HSE06 gives K3Ce3HfS8 (R-3m) a calculated least direct gap of 2.69 eV.